DFT results

According to hybrid DFT (HSE06), rhombohedral CdRb4P2 [R-3m] has an elastic constant C13 of 7.09 GPa, an elastic constant C33 of 36.20 GPa, an elastic constant C44 of 4.94 GPa, a Hill-averaged Poisson ratio of 0.295, a polycrystalline P-wave velocity of 2.872 km s⁻¹ and a transverse sound velocity vt of the polycrystalline aggregate of 1.550 km s⁻¹. According to GFN1-xTB (tight binding), rhombohedral TiSi5C6 [R3] has an elastic constant C13 of 97.62 GPa, an elastic constant C33 of 375.9 GPa, an elastic constant C44 of 84.02 GPa, a Hill-averaged Poisson ratio of 0.273, a polycrystalline P-wave velocity of 10.03 km s⁻¹ and a transverse sound velocity vt of the polycrystalline aggregate of 5.606 km s⁻¹. According to DFT (r2SCAN), MgNi2Al [P4/mmm] has an elastic constant C13 of 114.5 GPa, an elastic constant C33 of 175.4 GPa, an elastic constant C44 of 103.6 GPa, a Hill-averaged Poisson ratio of 0.304, a polycrystalline P-wave velocity of 6.215 km s⁻¹ and a transverse sound velocity vt of the polycrystalline aggregate of 3.301 km s⁻¹. At the vdW-DF2 level, tetragonal ZnCuIr2 [P4mm] shows an elastic constant C13 of 114.7 GPa, an elastic constant C33 of 145.6 GPa, an elastic constant C44 of 61.43 GPa, a Hill-averaged Poisson ratio of 0.315, a polycrystalline P-wave velocity of 3.957 km s⁻¹ and a transverse sound velocity vt of the polycrystalline aggregate of 2.058 km s⁻¹. At the hybrid DFT (HSE06) level, trigonal SnNiAuIn [P3m1] shows an elastic constant C13 of 76.56 GPa, an elastic constant C33 of 183.9 GPa, an elastic constant C44 of 46.45 GPa, a Hill-averaged Poisson ratio of 0.355, a polycrystalline P-wave velocity of 3.735 km s⁻¹ and a transverse sound velocity vt of the polycrystalline aggregate of 1.770 km s⁻¹. According to DFT-PBEsol, hexagonal Co3ZnGe2 [P6/mmm] has an elastic constant C13 of 102.0 GPa, an elastic constant C33 of 322.7 GPa, an elastic constant C44 of 87.40 GPa, a maximum site-projected spin moment of 0.361 μB, a Hill-averaged Poisson ratio of 0.292 and a polycrystalline P-wave velocity of 5.879 km s⁻¹. At the hybrid DFT (HSE06) level, hexagonal MgZrSi [P-6m2] shows an elastic constant C13 of 68.39 GPa, an elastic constant C33 of 112.3 GPa, an elastic constant C44 of 66.88 GPa, a Hill-averaged Poisson ratio of 0.277, a polycrystalline P-wave velocity of 6.231 km s⁻¹ and a transverse sound velocity vt of the polycrystalline aggregate of 3.462 km s⁻¹. At the DFT-PBEsol level, tetragonal Cu3Nb [P4/mmm] shows an elastic constant C13 of 144.1 GPa, an elastic constant C33 of 217.1 GPa, an elastic constant C44 of 106.9 GPa, a free-carrier plasma energy averaged over all directions of 6.319 eV, an unscreened plasma energy in the basal plane of 7.153 eV and a c-axis unscreened plasma energy of 4.176 eV. At the DFT-PBEsol level, tetragonal SnHfS4 [I-4] shows an elastic constant C13 of 13.91 GPa, an elastic constant C33 of 28.36 GPa, an elastic constant C44 of 10.59 GPa, a Hill-averaged Poisson ratio of 0.253, a polycrystalline P-wave velocity of 2.150 km s⁻¹ and a transverse sound velocity vt of the polycrystalline aggregate of 1.236 km s⁻¹. According to DFT-PBEsol, tetragonal Sr4SSe3 [P4/mmm] has an elastic constant C13 of 15.56 GPa, an elastic constant C33 of 110.4 GPa, an elastic constant C44 of 22.44 GPa, a Hill-averaged Poisson ratio of 0.234, a polycrystalline P-wave velocity of 4.443 km s⁻¹ and a transverse sound velocity vt of the polycrystalline aggregate of 2.617 km s⁻¹. At the HISS+SOC level, trigonal ZrSrP2O8 [P-3] shows an elastic constant C13 of 29.17 GPa, an elastic constant C33 of 90.32 GPa, an elastic constant C44 of 48.05 GPa, a Hill-averaged Poisson ratio of 0.258, a polycrystalline P-wave velocity of 6.066 km s⁻¹ and a transverse sound velocity vt of the polycrystalline aggregate of 3.467 km s⁻¹. According to DFT-PBEsol, rhombohedral Zr2N [R-3m] has an elastic constant C13 of 88.97 GPa, an elastic constant C33 of 272.4 GPa, an elastic constant C44 of 14.23 GPa, a Hill-averaged Poisson ratio of 0.398, a polycrystalline P-wave velocity of 5.436 km s⁻¹ and a transverse sound velocity vt of the polycrystalline aggregate of 2.235 km s⁻¹. According to DFT-PBEsol, trigonal Y2S2Te [P-3m1] has an elastic constant C13 of 49.09 GPa, an elastic constant C33 of 96.19 GPa, an elastic constant C44 of 39.83 GPa, a Hill-averaged Poisson ratio of 0.333, a polycrystalline P-wave velocity of 4.566 km s⁻¹ and a transverse sound velocity vt of the polycrystalline aggregate of 2.286 km s⁻¹. At the hybrid DFT (HSE06) level, hexagonal TiK2H6 [P-62m] shows an elastic constant C13 of 9.82 GPa, an elastic constant C33 of 125.2 GPa, an elastic constant C44 of 19.69 GPa, a Hill-averaged Poisson ratio of 0.233, a polycrystalline P-wave velocity of 6.037 km s⁻¹ and a transverse sound velocity vt of the polycrystalline aggregate of 3.562 km s⁻¹. According to DFT-PBEsol, tetragonal CuWTi2 [P4/mmm] has an elastic constant C13 of 117.3 GPa, an elastic constant C33 of 225.8 GPa, an elastic constant C44 of 66.31 GPa, a free-carrier plasma energy averaged over all directions of 4.791 eV, an unscreened plasma energy in the basal plane of 4.872 eV and a c-axis unscreened plasma energy of 4.625 eV. At the vdW-DF2 level, CaSn2N2 [R-3m] shows an elastic constant C13 of 9.18 GPa, an elastic constant C33 of 23.54 GPa, an elastic constant C44 of 1.52 GPa and a Hill-averaged Poisson ratio of 0.317. According to DFT-PBEsol, ScInN2 [I41/amd] has an elastic constant C13 of 138.2 GPa, an elastic constant C33 of 326.1 GPa, an elastic constant C44 of 136.6 GPa, a Hill-averaged Poisson ratio of 0.254, a polycrystalline P-wave velocity of 7.279 km s⁻¹ and a transverse sound velocity vt of the polycrystalline aggregate of 4.180 km s⁻¹. At the DFT (LDA) level, tetragonal WGeSi [I4mm] shows an elastic constant C13 of 107.7 GPa, an elastic constant C33 of 471.4 GPa, an elastic constant C44 of 182.5 GPa, a Hill-averaged Poisson ratio of 0.190, a polycrystalline P-wave velocity of 6.302 km s⁻¹ and a transverse sound velocity vt of the polycrystalline aggregate of 3.900 km s⁻¹. According to DFT (LDA), tetragonal B2NP [P-4m2] has an elastic constant C13 of 125.1 GPa, an elastic constant C33 of 528.1 GPa, an elastic constant C44 of 258.7 GPa, a Hill-averaged Poisson ratio of 0.149, a theoretical Vickers hardness (Hv, empirical model) of 33.73 GPa and a polycrystalline P-wave velocity of 12.85 km s⁻¹. According to DFT-PBEsol, Cd3HgS3Se [R3m] has an elastic constant C13 of 42.09 GPa, an elastic constant C33 of 91.43 GPa, an elastic constant C44 of 14.26 GPa, a Hill-averaged Poisson ratio of 0.371, a polycrystalline P-wave velocity of 3.741 km s⁻¹ and a transverse sound velocity vt of the polycrystalline aggregate of 1.695 km s⁻¹. According to DFT (r2SCAN), tetragonal FePdOTe [P4/nmm] (remark: doubtful: it relaxed to a cell whose proportions differ from the given one's by over 8%) has an elastic constant C13 of 44.24 GPa, an elastic constant C33 of 99.48 GPa, an elastic constant C44 of 7.55 GPa, a maximum site-projected spin moment of 3.716 μB and a Hill-averaged Poisson ratio of 0.365. At the hybrid DFT (HSE06) level, tetragonal SnCoCa [P4/nmm] shows an elastic constant C13 of 26.88 GPa, an elastic constant C33 of 87.28 GPa, an elastic constant C44 of 19.74 GPa, a maximum site-projected spin moment of 1.950 μB, a Hill-averaged Poisson ratio of 0.254 and a polycrystalline P-wave velocity of 4.253 km s⁻¹. At the HISS level, tetragonal SnHf2 [I4/mmm] shows an elastic constant C13 of 79.49 GPa, an elastic constant C33 of 206.9 GPa, an elastic constant C44 of 100.8 GPa and a Hill-averaged Poisson ratio of 0.283. At the SOGGA level, trigonal CaSr2Se3 [P-3m1] shows an elastic constant C13 of 32.90 GPa, an elastic constant C33 of 78.42 GPa, an elastic constant C44 of 39.87 GPa, a Hill-averaged Poisson ratio of 0.236, a polycrystalline P-wave velocity of 4.465 km s⁻¹ and a transverse sound velocity vt of the polycrystalline aggregate of 2.624 km s⁻¹.